Relaxed structures from a DFT study of GeH4 adsorbed on Si(111), with one Cl on each top Si atom

They can include metastable forms and reference structures, such as a clean host or a free molecule. Learned potentials proposed many of the starting structures, and made any amorphous part.

A slab (Cl9GeH13Si54), relaxed in r2SCAN+rVV10 with the first 27 atoms held:
77
Lattice="11.531 0 0 -5.7655 9.9862 0 0 0 28" pbc="T T F"
H 1.921 1.11 5
H 5.765 1.11 5
H 9.609 1.11 5
H 0 4.439 5
H 3.843 4.439 5
H 7.687 4.439 5
H -1.922 7.767 5
H 1.921 7.767 5
H 5.765 7.767 5
Si 1.922 1.11 6.495
Si 5.766 1.11 6.495
Si 9.609 1.11 6.495
Si 0 4.438 6.495
Si 3.844 4.438 6.495
Si 7.687 4.438 6.495
Si -1.922 7.767 6.495
Si 1.922 7.767 6.495
Si 5.766 7.767 6.495
Si 0 0 7.28
Si 3.844 0 7.28
Si 7.687 0 7.28
Si -1.922 3.329 7.28
Si 1.922 3.329 7.28
Si 5.766 3.329 7.28
Si -3.844 6.657 7.28
Si 0 6.657 7.28
Si 3.844 6.657 7.28
Si 0 0 9.628
Si 3.844 0 9.628
Si 7.687 -0.001 9.629
Si -1.921 3.329 9.629
Si 1.922 3.329 9.629
Si 5.766 3.328 9.628
Si -3.843 6.657 9.628
Si 0 6.658 9.629
Si 3.844 6.657 9.628
Si 0.001 2.219 10.415
Si 3.845 2.218 10.415
Si 7.688 2.218 10.415
Si -1.921 5.548 10.415
Si 1.922 5.548 10.415
Si 5.766 5.547 10.414
Si -3.843 8.876 10.415
Si 0.001 8.876 10.417
Si 3.844 8.876 10.415
Si 0.001 2.219 12.771
Si 3.844 2.218 12.77
Si 7.688 2.218 12.77
Si -1.921 5.548 12.77
Si 1.922 5.548 12.77
Si 5.766 5.548 12.768
Si -3.843 8.876 12.77
Si 0.001 8.876 12.774
Si 3.844 8.876 12.77
Si 1.923 1.109 13.541
Si 5.767 1.11 13.543
Si 9.61 1.109 13.541
Si 0.001 4.438 13.541
Si 3.845 4.438 13.538
Si 7.689 4.438 13.538
Si -1.921 7.766 13.543
Si 1.924 7.766 13.543
Si 5.767 7.766 13.538
Cl 1.925 1.108 15.603
Cl 5.767 1.115 15.605
Cl 9.611 1.108 15.603
Cl 0.002 4.438 15.603
Cl 3.849 4.439 15.6
Cl 7.687 4.439 15.6
Cl -1.926 7.763 15.605
Cl 1.929 7.763 15.605
Cl 5.768 7.763 15.6
H 4.536 6.268 18.344
H 5.776 4.117 18.353
H 7.019 6.266 18.357
Ge 5.774 5.551 18.859
H 5.766 5.553 20.38

A slab (Cl9GeH13Si54), relaxed in r2SCAN+rVV10 with the first 27 atoms held:
77
Lattice="11.531 0 0 -5.7655 9.9862 0 0 0 28" pbc="T T F"
H 1.921 1.11 5
H 5.765 1.11 5
H 9.609 1.11 5
H 0 4.439 5
H 3.843 4.439 5
H 7.687 4.439 5
H -1.922 7.767 5
H 1.921 7.767 5
H 5.765 7.767 5
Si 1.922 1.11 6.495
Si 5.766 1.11 6.495
Si 9.609 1.11 6.495
Si 0 4.438 6.495
Si 3.844 4.438 6.495
Si 7.687 4.438 6.495
Si -1.922 7.767 6.495
Si 1.922 7.767 6.495
Si 5.766 7.767 6.495
Si 0 0 7.28
Si 3.844 0 7.28
Si 7.687 0 7.28
Si -1.922 3.329 7.28
Si 1.922 3.329 7.28
Si 5.766 3.329 7.28
Si -3.844 6.657 7.28
Si 0 6.657 7.28
Si 3.844 6.657 7.28
Si 0 0 9.628
Si 3.844 0 9.628
Si 7.688 0 9.629
Si -1.922 3.329 9.629
Si 1.922 3.329 9.628
Si 5.766 3.329 9.628
Si -3.843 6.657 9.628
Si 0 6.658 9.629
Si 3.844 6.657 9.628
Si 0 2.219 10.414
Si 3.845 2.219 10.414
Si 7.688 2.219 10.416
Si -1.921 5.547 10.416
Si 1.922 5.548 10.415
Si 5.767 5.548 10.415
Si -3.843 8.876 10.414
Si 0.001 8.876 10.416
Si 3.844 8.876 10.416
Si 0 2.219 12.769
Si 3.845 2.22 12.768
Si 7.688 2.219 12.772
Si -1.921 5.548 12.772
Si 1.922 5.548 12.769
Si 5.767 5.548 12.769
Si -3.843 8.876 12.769
Si 0.001 8.877 12.772
Si 3.844 8.876 12.771
Si 1.923 1.109 13.536
Si 5.766 1.11 13.542
Si 9.611 1.109 13.542
Si 0.002 4.437 13.541
Si 3.846 4.439 13.537
Si 7.689 4.438 13.542
Si -1.92 7.767 13.542
Si 1.923 7.766 13.542
Si 5.767 7.767 13.541
Cl 1.921 1.102 15.599
Cl 5.76 1.113 15.604
Cl 9.613 1.109 15.604
Cl 0.009 4.432 15.603
Cl 3.846 4.435 15.599
Cl 7.688 4.437 15.604
Cl -1.92 7.766 15.604
Cl 1.924 7.764 15.604
Cl 5.768 7.765 15.603
H 3.931 2.356 18.212
H 1.889 3.768 18.211
H 1.742 1.375 18.856
Ge 2.608 2.625 18.911
H 2.865 2.998 20.363

A slab (Cl9GeH13Si54), relaxed in r2SCAN+rVV10 with the first 27 atoms held:
77
Lattice="11.531 0 0 -5.7655 9.9862 0 0 0 28" pbc="T T F"
H 1.921 1.11 5
H 5.765 1.11 5
H 9.609 1.11 5
H 0 4.439 5
H 3.843 4.439 5
H 7.687 4.439 5
H -1.922 7.767 5
H 1.921 7.767 5
H 5.765 7.767 5
Si 1.922 1.11 6.495
Si 5.766 1.11 6.495
Si 9.609 1.11 6.495
Si 0 4.438 6.495
Si 3.844 4.438 6.495
Si 7.687 4.438 6.495
Si -1.922 7.767 6.495
Si 1.922 7.767 6.495
Si 5.766 7.767 6.495
Si 0 0 7.28
Si 3.844 0 7.28
Si 7.687 0 7.28
Si -1.922 3.329 7.28
Si 1.922 3.329 7.28
Si 5.766 3.329 7.28
Si -3.844 6.657 7.28
Si 0 6.657 7.28
Si 3.844 6.657 7.28
Si 0.001 0 9.629
Si 3.843 -0.001 9.628
Si 7.688 0 9.628
Si -1.921 3.329 9.629
Si 1.922 3.328 9.628
Si 5.766 3.328 9.629
Si -3.843 6.657 9.629
Si 0 6.657 9.628
Si 3.844 6.657 9.628
Si 0.001 2.219 10.416
Si 3.845 2.218 10.415
Si 7.688 2.219 10.416
Si -1.921 5.547 10.416
Si 1.923 5.548 10.414
Si 5.767 5.547 10.415
Si -3.843 8.876 10.416
Si 0 8.876 10.414
Si 3.845 8.876 10.414
Si 0.001 2.219 12.771
Si 3.845 2.217 12.77
Si 7.688 2.218 12.771
Si -1.921 5.547 12.771
Si 1.923 5.546 12.769
Si 5.767 5.547 12.769
Si -3.843 8.876 12.772
Si 0 8.876 12.769
Si 3.845 8.876 12.769
Si 1.923 1.109 13.542
Si 5.767 1.108 13.541
Si 9.611 1.108 13.542
Si 0.002 4.438 13.542
Si 3.846 4.436 13.537
Si 7.689 4.437 13.541
Si -1.92 7.766 13.542
Si 1.923 7.766 13.535
Si 5.766 7.765 13.541
Cl 1.924 1.11 15.604
Cl 5.767 1.108 15.603
Cl 9.611 1.107 15.603
Cl 0.009 4.442 15.604
Cl 3.844 4.439 15.599
Cl 7.688 4.438 15.603
Cl -1.918 7.765 15.604
Cl 1.919 7.773 15.598
Cl 5.759 7.762 15.603
H 1.928 5.262 18.196
H 4.053 6.545 18.219
H 1.925 7.657 18.85
Ge 2.71 6.356 18.907
H 2.931 5.963 20.36

A slab (Cl9GeH13Si54), relaxed in r2SCAN+rVV10 with the first 27 atoms held:
77
Lattice="11.531 0 0 -5.7655 9.9862 0 0 0 28" pbc="T T F"
H 1.921 1.11 5
H 5.765 1.11 5
H 9.609 1.11 5
H 0 4.439 5
H 3.843 4.439 5
H 7.687 4.439 5
H -1.922 7.767 5
H 1.921 7.767 5
H 5.765 7.767 5
Si 1.922 1.11 6.495
Si 5.766 1.11 6.495
Si 9.609 1.11 6.495
Si 0 4.438 6.495
Si 3.844 4.438 6.495
Si 7.687 4.438 6.495
Si -1.922 7.767 6.495
Si 1.922 7.767 6.495
Si 5.766 7.767 6.495
Si 0 0 7.28
Si 3.844 0 7.28
Si 7.687 0 7.28
Si -1.922 3.329 7.28
Si 1.922 3.329 7.28
Si 5.766 3.329 7.28
Si -3.844 6.657 7.28
Si 0 6.657 7.28
Si 3.844 6.657 7.28
Si 0 -0.001 9.629
Si 3.844 -0.001 9.629
Si 7.688 0 9.629
Si -1.922 3.329 9.629
Si 1.922 3.328 9.628
Si 5.766 3.329 9.629
Si -3.843 6.658 9.628
Si 0 6.657 9.628
Si 3.844 6.657 9.628
Si 0.001 2.218 10.415
Si 3.845 2.218 10.415
Si 7.688 2.219 10.416
Si -1.921 5.548 10.415
Si 1.923 5.547 10.414
Si 5.767 5.548 10.415
Si -3.843 8.877 10.417
Si 0.001 8.876 10.416
Si 3.844 8.876 10.416
Si 0 2.218 12.769
Si 3.844 2.218 12.77
Si 7.688 2.219 12.771
Si -1.923 5.548 12.77
Si 1.921 5.547 12.768
Si 5.766 5.548 12.769
Si -3.843 8.877 12.773
Si 0 8.876 12.772
Si 3.844 8.876 12.771
Si 1.922 1.11 13.543
Si 5.766 1.109 13.542
Si 9.61 1.109 13.541
Si -0.001 4.437 13.537
Si 3.844 4.438 13.536
Si 7.688 4.438 13.541
Si -1.921 7.766 13.543
Si 1.923 7.765 13.542
Si 5.766 7.766 13.543
Cl 1.925 1.119 15.605
Cl 5.767 1.109 15.604
Cl 9.612 1.108 15.603
Cl 0.004 4.437 15.599
Cl 3.851 4.439 15.599
Cl 7.689 4.438 15.603
Cl -1.918 7.764 15.605
Cl 1.925 7.757 15.604
Cl 5.766 7.764 15.604
H 1.861 3.449 18.245
H 1.351 5.879 18.24
H 3.645 5.093 18.774
Ge 2.163 4.782 18.911
H 1.797 4.71 20.386
